Computed values

Within rev-vdW-DF2, GaBAs2 (P-6m2) is found to have a volume per atom of 23.4 Å^3/atom.